DFT results

Formula	Symmetry	System	Method	Remark	Result
lone Re atom on a substrate-free pristine 1T-PtSe₂ single layer	-	-	RPBE on r2SCAN+rVV10 geometries	the same calculation in r2SCAN+rVV10 missed its lab check; a second code binds it more weakly	E_ads at the most favorable site, referenced to the isolated atom, positive for binding 3.80 eV
gaseous AsHEt	-	name: ethylhydridoarsenic	r2SCAN-D4//ωB97X-D3(BJ)	-	AIE 7.96 eV
amorphous SiO₂ with a surface OH density of 4.1 nm⁻²	-	C atom (in C3H8HfN; bonded to 2 H, N and C) of the adsorbed product of the step O-H* + (O)2Hf(NEtMe)2* → (O)3Hf(NEtMe)* + HNEtMe (earlier: Hf(NEtMe)4 binds at O-H and loses NEtMe as HNEtMe, then the grafted group loses NEtMe as HNEtMe to another O-H), adsorbed at a surface density of 0.69 × 10¹⁴ per cm²	HSE06 ΔSCF on r2SCAN+rVV10 geometries	its lab check passed, but had no case like this; one small patch, and a learned potential made the glass; the surface is metastable, as it has a lower form; the product may have lower forms	C 1s binding energy (referenced to the vacuum level of the adsorbate-free surface, calibrated to one measured line) 291.39 eV
anatase-phase TiO₂ with 1 Ti replaced by Al and 1 O replaced by Cl in a cell of 8 formula units	-	stress-free P1 structure, lowest-energy arrangement identified	DD-PBE0 on r2SCAN+rVV10 geometries	not checked against measurements	computed E_gap 3.65 eV
rocksalt magnesium oxide	-	magnesium vacancy, charge: -1 e, electron spin: 1/2, point group: ~C4v	HSE06 hybrid DFT	HSE06, which gave the structure, may spread the hole too far	integrated spin density summed over all Mg sites -0.02 electrons; integrated spin density summed over all O sites 1.02 electrons
step c-[C(CH₂CH₃)(SiCl)CHCHCHCH](ad) → c-[C(CH₂CH₃)(Si)CHCHCHCH](ad) + Cl(ad) on the Si-terminated (011) facet of IrSi (b < a < c)	-	-	RPBE//rev-vdW-DF2	the saddle has no imaginary mode on a rigid slab	Ea from the adsorbed reactant 0.02 eV
a-SiOCN containing 11 at.% H (Si₄₀O₄₀N₁₈C₁₀H₁₄ cell)	-	reaction Si-C + NH3 → Si-NH2 + H-C of one molecule with one Si-C bond, at one 1.89 Å bond picked for a low transition state, with the attacked Si bonded to 2 O, 1 N and 1 C, and the leaving C to 2 H and 2 Si at angles of 101°, 111° and 118° to the bond	r2SCAN+rVV10	the glass is a bond-switching model	zero-point vibrational energy correction for the pre-reactive complex with respect to the separated molecule and glass 0.09 eV; zero-point energy correction to the transition-state energy relative to the free gas and the empty glass 0.06 eV; zero-point energy correction to the reaction energy (relative to the free gas and the empty glass) 0.11 eV
the reaction SiCH2CHCH2* → CH2CHCH2* + Si* on Si-terminated CoSi2(111)	-	-	rev-vdW-DF2	-	breaking C-Si bond distance at the TS 2.56 Å; abs(ν_imag) at the TS, rigid slab 87 cm^-1; q_Bader(ads) at the TS -0.23 e; ΔZPE‡ (forward) -0.04 eV
cubic Ge (germanium)	Fd-3m	substitutional Cu on the Ge site at the 30° Shockley partial dislocation, Burgers vector 1/6⟨112⟩, line along ⟨110⟩, glide plane (111), core structure: glide set, with its core atoms paired along the line, one defect per 16.1 Å of line	HSE06 on r2SCAN geometries	the same calculation in r2SCAN missed its lab check in Si; an electronic state is unsure	defect–dislocation interaction energy at EF = Eg/2 above the VBM, attraction counted as positive, charge -1 at the core and -2 in bulk 1.18 eV; binding energy to the dislocation in charge state -1 (positive = attractive) 1.21 eV
HfPdSi	Pnma	r2SCAN structure, axes b < a < c	LAK + Boltzmann transport with a constant mean free path	not checked against measurements; its Fermi surface is small, so slight doping could change this greatly	orbital magnetoresistance with the field perpendicular to the current (three-axis average, field × mean free path = 100 T nm) 6.2 %; orbital magnetoresistance with the field perpendicular to the current (three-axis average, field × mean free path = 1000 T nm) 180 %; three-axis-averaged longitudinal orbital magnetoresistance at Bλ = 100 T·nm 1.2 %; three-axis-averaged longitudinal orbital magnetoresistance at Bλ = 1000 T·nm 15 %
hydroxylated m-HfO₂(-111) (2.3 terminal OH and 2.3 μ-OH per nm²)	-	band of the O-H stretch of hydrogen-bonded OH bonded to two Hf (2 modes per cell) at the reacting site before the step OH* + EtSH → SEt* + H2O, 1.3 nm² surface cell	DFT (PBEsol)	such values missed their lab check in r2SCAN+rVV10	harmonic band position averaged over modes with intensities as weights 2684 cm^-1
Cl in the asymmetric 52.2° Σ75 (3 -4 0)/(2 -11 10) boundary of a bcc W bicrystal	-	lowest arrangement found, 2.66 solute atoms per nm²	PBEsol + Landauer transport	the same calculation in r2SCAN missed its lab check on pure metals' clean boundaries; the solute changed the boundary's structure; may not be converged	change in specific resistance relative to the clean grain boundary 0.074 fΩ m²; specific resistance 1.55 fΩ m²; 1 − T̄ for electrons incident from the (3 -4 0) grain (T̄ = mean transmission probability) 57.8 %; 1 − T̄ for electrons incident from the (2 -11 10) grain (T̄ = mean transmission probability) 58.4 %; Landauer conductance per unit area 0.3744 ×10¹⁵ S/m²
amorphous In-Ga-Zn oxide (In:Ga:Zn = 3:1:2)	-	O atom (bonded to 1 In, 1 Ga and 2 Zn at 1.86 to 2.17 Å), defect-free, quenched sample 6	r2SCAN with semicore states	such values missed their lab check; a learned potential made the glass	C_Q(¹⁷O) -4.57 MHz
gas-phase dissociative electron attachment e⁻ + TiCpCl2 → TiCpCl + Cl⁻	-	-	B2GP-PLYP-D3(BJ)//ωB97X-D3(BJ)	not checked against measurements	reaction threshold energy from thermochemistry at 0 K 0.98 eV
bixbyite indium oxide	Ia-3	gallium interstitial defect, at the energy minimum of the migration path	DFT (PBEsol)	a rival form or path lies close; not checked against measurements	lowest eigenvalue of the elastic dipole tensor in charge state +3, with the Fermi level at the VBM (positive for lattice expansion) 19.6 eV; elastic dipole tensor, middle principal component, q = +3, EF at VBM, positive if the defect expands the lattice 22.3 eV; largest principal value of the elastic dipole tensor in charge state +3 with the Fermi level at the VBM (positive for lattice expansion) 25.5 eV
non-polar orthorhombic (Pbcn) HfO2 with uncompensated vacancies on 4.69% of the O sites	-	Hf₃₂O₆₁ supercell, cell shape and volume relaxed to zero stress	r2SCAN+rVV10	not checked against measurements	ΔE relative to the polar Pca2_1 phase 101.8 meV per formula unit
ZrO₂:Ca (Pca2₁, 3.12% cation-site substitution, 1.56% of O sites vacant for charge balance)	-	(001)-oriented film at -2% epitaxial strain, biaxial, one Zr₃₁CaO₆₃ special quasirandom structure, uniform switching in which polar layers become spacers and vice versa	DFT (PBEsol)	the same calculation in r2SCAN+rVV10 missed its lab check; real films switch at far lower fields	intrinsic switching field from the maximum slope of the energy path, forward 8.4 MV/cm; ideal coercive field from the steepest point of the switching energy profile, backward 6.7 MV/cm
wurtzite GaN	P63mc	interstitial H, charge 0, spin 1/2, about C3v symmetry, nucleus: Ga with 4 N at 1.94 to 1.95 Å, 4.06 Å from the atom with the most spin, mean of 3 alike	HSE06 hybrid DFT	this charge is never the stable one; the isotropic part lacks core polarization	Fermi contact term for ⁶⁹Ga 78.9 MHz; Ga-69 dipolar hyperfine constant A_dip (A∥ = A_iso + 2A_dip) 6.79 MHz
gas-phase dissociative electron attachment e⁻ + SnMe(OMe) → SnMe + OCH3⁻	-	-	ωB97M-V//ωB97X-D3(BJ)	not checked against measurements	reaction threshold energy from thermochemistry at 0 K 1.85 eV
diamond cubic silicon	-	tin–vacancy pair (V(Si)–Sn(Si)), charge +1, spin 1/2, about C2h symmetry, nucleus: Si with 3 Si at 2.34 to 2.39 Å and 1 Sn at 2.89 Å, 3.86 Å from the atom with the most spin, mean of 4 alike	PBEsol on HSE06 geometries	sensitive to the k-mesh	integrated spin magnetization in the atom's Voronoi volume 0.041 electrons
C₂H₆(a) → 2 CH₃(a) over Mo(321)	-	-	RPBE//rev-vdW-DF2	-	saddle-point energy with respect to the gaseous reactant 1.92 eV
reaction of H₃O⁺(aq) with the low-k SiOCH model cluster Si(CH₃)₃-OSiH₃ that hydrolyzes the Si–O bond	-	3 additional explicit water molecules, 1 M etchant, direct pathway without adduct formation	r2SCAN-D4/SMD//B3LYP-D4	this method missed its lab check; the change with temperature is unreliable; probably too high, as the hydronium must stay beside the bond	log10 of the per-bond transition state theory rate in s⁻¹ at 80 °C in 1 M etchant -3.4; log10 of the per-bond transition state theory rate in s⁻¹ at 160 °C in 1 M etchant -1.8
reaction of adsorbed MoH₂ with adsorbed H to give adsorbed MoH and H₂ on the Si-terminated hexagonal MoSi₂(10-11) surface	-	-	optB88-vdW//rev-vdW-DF2	this method puts whole depositions too far uphill; the surface itself rearranges; an adsorbed atom has sunk below the surface	reaction energy with each species adsorbed separately 0.73 eV
wurtzite CoO(0001) with 5.7 bridging OH per nm² (a model of cobalt's native oxide) versus amorphous SiO2 with 4.1 OH per nm²	-	initial uptake of Mo(CO)6 with no inhibitor, precursor partial pressure 10 Pa	transition-state theory on rev-vdW-DF2//r2SCAN+rVV10 (no better than guessing on published processes)	this method missed its lab check on sticking probabilities; first steps on ideal surfaces, not a film's selectivity; one patch of a glass that a learned potential made; the slab has a lower form; this approach missed its lab check on selectivity; this method nearly closes the oxide's gap	log10(rate on oxidised Co / rate on SiO₂) at 150 °C 1.2; log10(rate on oxidised Co / rate on SiO₂) at 250 °C 0.9; log10(rate on oxidised Co / rate on SiO₂) at 350 °C 0.6
gas-phase dissociative ionization e⁻ + Te(OMe)2 → Te(OMe) + OCH3⁺ (rearranged) + 2 e⁻	-	-	r2SCAN-D4//ωB97X-D3(BJ)	not checked against measurements	reaction threshold energy from thermochemistry at 0 K 9.60 eV
gas-phase reaction InH2(SH) → InH + H2S	-	-	ωB97M-V//PBE0-D3(BJ)	not checked against measurements	one-step enthalpic barrier at 298 K 208.0 kJ mol⁻¹; Δ‡G (one step, 298 K, 1 bar) 205 kJ mol⁻¹; Δ‡G (one step, 500 K, 1 bar) 203 kJ mol⁻¹; Δ‡G (one step, 700 K, 1 bar) 202 kJ mol⁻¹
amorphous InGaZnO4 of low density (4.75 g/cm³)	-	O atom (neighbours Zn at 1.83 Å (which has 3 O), Ga at 1.88 Å (4 O), In at 2.08 Å (4 O); 3.21 Å from the defect) at an O vacancy (charge +2; the missing O was bonded to 2 In and 1 Zn; nearest metals Zn at 2.4 Å, Zn at 2.8 Å, In at 2.9 Å, Ga at 3.9 Å and Zn at 4.0 Å), 1 eV broadening, energy scale calibrated to ZnO's measured peak	r2SCAN with a full core hole	not checked against measurements; a learned potential made the glass; includes a lasting rearrangement of the glass	peak absorption cross section at the oxygen K edge (1st peak out of 4) 0.83 Mb; absolute height of the 2nd of 4 peaks in the oxygen K-edge absorption spectrum 0.90 Mb; O K-edge XANES peak cross-section (peak 3 of 4) 0.52 Mb; photoabsorption cross-section σ at O K-edge peak 4 of 4 0.45 Mb
monoclinic InAl₇N₈	Cm	zinc-on-aluminum substitution, ordered alloy, Wyckoff position 4b, coordinated by 4 N at an average distance of 1.90 Å	r2SCAN meta-GGA	-	no. of unpaired electrons for defect charge 0 1; no. of unpaired electrons for defect charge -1 0.0
gas-phase reaction GaMe2(OiPr) + NH3 → GaMe(NH2)(OiPr) + CH4	-	-	transition-state theory on CCSD(T)//PBE0-D3(BJ)	not checked against measurements; the barrier from the reactants' complex may be much higher	log10 k_eff (s⁻¹) per molecule at 100 Pa co-reactant pressure and 200 °C -8.3; log10 k_eff (s⁻¹) per molecule at 100 Pa co-reactant pressure and 300 °C -6.5; log10 k_eff (s⁻¹) per molecule at 100 Pa co-reactant pressure and 400 °C -5.2
reaction Ru(CH2CHCHCH2)(PhEt)* → Ru(cyclo[C(CH2CH2)CHCHCHCHCH])(CH2CHCHCH2)* + H* on Ru(10-15)	-	PhEt: ethylbenzene	harmonic transition-state theory on RPBE//rev-vdW-DF2	DFT didn't follow the whole path; further bonds break past the saddle	log10 of the forward rate constant in s⁻¹ at 200 °C 1.4; log10 of the forward rate constant in s⁻¹ at 300 °C 3.2; log10 of the forward rate constant in s⁻¹ at 400 °C 4.4; reactive sticking coefficient at 300 °C (log10) 0.0
gaseous TiCl2(NH3)⁻	-	doublet, anion of: amminedichlorotitanium	ωB97M-V//ωB97X-D3(BJ)	a ground state's spin is unsure; spin-contaminated	electronic spin-state splitting E_quartet − E_doublet 0.10 eV
(541) symmetric tilt boundary in a Σ21 [-111] bicrystal of fcc Al	-	-	RPBE	the same calculation in r2SCAN missed its lab check	grain boundary energy 0.446 J/m²